Calculated properties

Cr$_{3}$Mn$_{3}$O$_{8}$ [C2/m]; HSE06 (remark: not the ground state); calculated widest gap near the Fermi level: 2.100 eV; calculated gap between filled and empty levels: 2.100 eV; largest spin moment on one atom: 4.240 μB